First-principles data

Formula, Method, Remark, Result
tetragonal TiAlN₂(001) [rock salt (100)] on cubic Au(100), r²SCAN+rVV10, -, ideal work of separation 2.23 J m⁻²; shortest distance across the interface 2.61 Å; Φ(TiAlN₂) − Φ(Au) -3.52 eV
TaN(101̄0) [P6̄2m] on orthorhombic BaSi₂O₅(100), r²SCAN+rVV10, this method failed a lab check: work of separation, ideal work of separation 1.05 J m⁻²
Sr(111) on a N-terminated ε-Fe2N-type Ta₂N(0001) substrate, r²SCAN+rVV10, -, ideal work of separation 2.08 J m⁻²; work of adhesion (lesser of the work of separation and twice the metal surface energy) 0.86 J m⁻²; Young contact angle θ_Y 0 degrees; interfacial spacing d 1.80 Å
trigonal SrMg₂As₂(0001) on hexagonal BaAgP(0001), r²SCAN+rVV10, -, ideal work of separation 1.23 J m⁻²; shortest distance across the interface 2.57 Å; dipole-induced potential shift at the interface 1.71 eV
P-3m1 TiS2(0001) on Ia-3 Lu2O3(110), r²SCAN+rVV10, -, ideal work of separation 0.54 J m⁻²; shortest distance across the interface 2.75 Å; dipole-induced potential shift at the interface 0.95 eV
tetragonal LuVO₄(110) on tetragonal TeO₂(101), r²SCAN+rVV10, -, ideal work of separation 0.44 J m⁻²; shortest distance across the interface 2.17 Å; dipole-induced potential shift at the interface 0.48 eV
TaN(101̄1) [P6̄2m] on rhombohedral RbSmO₂(101̄4), r²SCAN+rVV10, this method failed a lab check: work of separation, ideal work of separation 1.27 J m⁻²
F-43m AlSb(111)B on P63/mmc WS2(0001), r²SCAN+rVV10, -, ideal work of separation 0.45 J m⁻²; shortest distance across the interface 2.40 Å; dipole-induced potential shift at the interface 0.21 eV